Calculations on BaVS3 (Cmc21) with DFT-r2SCAN (remark: elastically unstable) yield an elastic constant (C44) of 3.7 GPa, an elastic constant (C55) of -8.9 GPa and an elastic constant (C66) of 23.2 GPa. With r2SCAN+rVV10, we obtain for Pb₉(ClO₄)₂F₁₆ (No. 148) an elastic constant (C11) of 73.8 GPa, an elastic constant (C12) of 41.6 GPa, an elastic constant (C13) of 30.5 GPa, an elastic constant (C33) of 73.0 GPa, an elastic constant (C44) of 14.2 GPa and an elastic constant (C14) of 0.9 GPa. With DFT-r2SCAN, we obtain for Cr3Si-type V₃Ni an elastic constant (C11) of 394 GPa, an elastic constant (C12) of 107 GPa and an elastic constant (C44) of 84.9 GPa. With r2SCAN+rVV10, we obtain for Ge₂SeS₃ (No. 8) an elastic constant (C11) of 21.9 GPa, an elastic constant (C12) of 2.7 GPa, an elastic constant (C13) of 2.8 GPa, an elastic constant (C22) of 128 GPa, an elastic constant (C23) of 2.0 GPa and an elastic constant (C33) of 20.3 GPa. Calculations on LuCrB₄ (No. 55) with DFT-r2SCAN yield an elastic constant (C11) of 533 GPa, an elastic constant (C12) of 84.4 GPa, an elastic constant (C13) of 66.1 GPa, an elastic constant (C22) of 529 GPa, an elastic constant (C23) of 72.4 GPa and an elastic constant (C33) of 416 GPa. Calculations on CaFe₄As₃ (No. 62) with DFT-r2SCAN yield an elastic constant (C11) of 114 GPa, an elastic constant (C12) of 46.1 GPa, an elastic constant (C13) of 38.9 GPa, an elastic constant (C22) of 138 GPa, an elastic constant (C23) of 49.9 GPa and an elastic constant (C33) of 150 GPa. With DFT-r2SCAN, we obtain for Ba₄Zn₃Al (No. 25) an elastic constant (C44) of 11.4 GPa, an elastic constant (C55) of 6.6 GPa and an elastic constant (C66) of 7.9 GPa. With DFT-r2SCAN, we obtain for Mg₄In₅Al (No. 83) an elastic constant (C11) of 66.4 GPa, an elastic constant (C12) of 40.2 GPa, an elastic constant (C13) of 34.7 GPa, an elastic constant (C33) of 79.0 GPa, an elastic constant (C44) of 13.8 GPa and an elastic constant (C66) of 14.9 GPa. With r2SCAN+U, we obtain for CrV₅O₁₂ (No. 5) an elastic constant (C44) of 42.5 GPa, an elastic constant (C55) of 40.3 GPa, an elastic constant (C66) of 62.0 GPa, an elastic constant (C15) of -8.2 GPa, an elastic constant (C25) of -22.8 GPa and an elastic constant (C35) of -12.1 GPa. With DFT-r2SCAN, we obtain for SrAu(SeO₃)₂ (No. 15) an elastic constant (C46) of 5.3 GPa. With DFT-r2SCAN, we obtain for β-Gd₂B₄O₉ an elastic constant (C24) of -35.4 GPa, an elastic constant (C25) of 1.9 GPa, an elastic constant (C26) of -11.6 GPa, an elastic constant (C34) of -12.8 GPa, an elastic constant (C35) of -5.1 GPa and an elastic constant (C36) of -10.4 GPa. Calculations on Ca2InAlS5 (Cmc21) with DFT-r2SCAN yield an elastic constant (C44) of 26.7 GPa, an elastic constant (C55) of 33.7 GPa and an elastic constant (C66) of 31.1 GPa. Calculations on C₁₄H₂₁NO (No. 4) with r2SCAN+rVV10 yield an elastic constant (C46) of -1.0 GPa. With DFT-r2SCAN, we obtain for PtPb2 (I4/mcm) an elastic constant (C11) of 114 GPa, an elastic constant (C12) of 65.4 GPa, an elastic constant (C13) of 64.4 GPa, an elastic constant (C33) of 132 GPa, an elastic constant (C44) of 8.9 GPa and an elastic constant (C66) of 15.8 GPa. With DFT-r2SCAN, we obtain for BiScSbO6 (P-31c) an elastic constant (C11) of 269 GPa, an elastic constant (C12) of 114 GPa, an elastic constant (C13) of 105 GPa, an elastic constant (C33) of 177 GPa, an elastic constant (C44) of 91.0 GPa and an elastic constant (C15) of 9.1 GPa. Calculations on C₈H₂₂I₄N₂Pb (No. 14) with r2SCAN+rVV10 yield an elastic constant (C11) of 19.8 GPa, an elastic constant (C12) of 7.6 GPa, an elastic constant (C13) of 9.1 GPa, an elastic constant (C22) of 15.3 GPa, an elastic constant (C23) of 9.8 GPa and an elastic constant (C33) of 29.6 GPa. Calculations on C₁₂H₁₄CoLiN₁₀O₂ (No. 15) with r2SCAN+rVV10 yield an elastic constant (C46) of -4.2 GPa. Calculations on Hf₅Zr₂N₂ (No. 12) with DFT-r2SCAN yield an elastic constant (C46) of -1.1 GPa. With DFT-r2SCAN, we obtain for AgZn3Al (Cm) an elastic constant (C46) of -1.6 GPa. Calculations on Na₇Fe₃O₈ (No. 2) with r2SCAN+U yield an elastic constant (C11) of 107 GPa, an elastic constant (C12) of 38.7 GPa, an elastic constant (C13) of 28.5 GPa, an elastic constant (C22) of 107 GPa, an elastic constant (C23) of 43.6 GPa and an elastic constant (C33) of 94.0 GPa. With r2SCAN+U, we obtain for Y₂ZnMnO₆ (No. 14) an elastic constant (C46) of 2.5 GPa. Calculations on LaBe₁₃ (No. 226) with DFT-r2SCAN yield an elastic constant (C11) of 265 GPa, an elastic constant (C12) of 28.9 GPa and an elastic constant (C44) of 119 GPa. Calculations on YPt₅Ga₂ (No. 71) with DFT-r2SCAN yield an elastic constant (C44) of 46.1 GPa, an elastic constant (C55) of 88.2 GPa and an elastic constant (C66) of 47.6 GPa. Calculations on GdBiO4 (P21/c) with DFT-r2SCAN yield an elastic constant (C44) of 74.2 GPa, an elastic constant (C55) of 56.3 GPa, an elastic constant (C66) of 32.1 GPa, an elastic constant (C15) of 24.6 GPa, an elastic constant (C25) of 20.4 GPa and an elastic constant (C35) of 7.4 GPa. With r2SCAN+rVV10, we obtain for C₉H₁₁N₃O₂ (No. 9) an elastic constant (C11) of 15.2 GPa, an elastic constant (C12) of 7.6 GPa, an elastic constant (C13) of 8.2 GPa, an elastic constant (C22) of 37.6 GPa, an elastic constant (C23) of 8.3 GPa and an elastic constant (C33) of 16.4 GPa. Calculations on Ti₃Ta₂NbC₆ (No. 12) with DFT-r2SCAN yield an elastic constant (C44) of 229 GPa, an elastic constant (C55) of 227 GPa, an elastic constant (C66) of 220 GPa, an elastic constant (C15) of -19.1 GPa, an elastic constant (C25) of 20.0 GPa and an elastic constant (C35) of 0.9 GPa. With DFT-r2SCAN, we obtain for AgCuO₂ (No. 14) an elastic constant (C11) of 160 GPa, an elastic constant (C12) of 96.5 GPa, an elastic constant (C13) of 78.0 GPa, an elastic constant (C22) of 109 GPa, an elastic constant (C23) of 64.9 GPa and an elastic constant (C33) of 195 GPa. Calculations on Cu₂SnF₈ (No. 12) with DFT-r2SCAN yield an elastic constant (C44) of 15.9 GPa, an elastic constant (C55) of 13.9 GPa, an elastic constant (C66) of 24.6 GPa, an elastic constant (C15) of -22.3 GPa, an elastic constant (C25) of -1.8 GPa and an elastic constant (C35) of -3.8 GPa. Calculations on LiEu₂Fe₂N₃ (No. 15) with DFT-r2SCAN yield an elastic constant (C46) of -16.9 GPa. Calculations on Cd₂Ru(CN)₆ (No. 162) with DFT-r2SCAN yield an elastic constant (C11) of 82.5 GPa, an elastic constant (C12) of 48.5 GPa, an elastic constant (C13) of 57.8 GPa, an elastic constant (C33) of 91.6 GPa, an elastic constant (C44) of 34.9 GPa and an elastic constant (C15) of -7.0 GPa. With r2SCAN+rVV10, we obtain for C₁₂H₂₀N₁₀O₆Zn (No. 2) an elastic constant (C24) of 11.6 GPa, an elastic constant (C25) of -1.1 GPa, an elastic constant (C26) of -10.2 GPa, an elastic constant (C34) of 17.0 GPa, an elastic constant (C35) of -3.3 GPa and an elastic constant (C36) of -4.7 GPa. With r2SCAN+U, we obtain for LaFeO₂(O₂) (No. 2) an elastic constant (C44) of 48.7 GPa, an elastic constant (C55) of 62.1 GPa, an elastic constant (C66) of 35.4 GPa, an elastic constant (C14) of -11.8 GPa, an elastic constant (C15) of 1.2 GPa and an elastic constant (C16) of -18.3 GPa.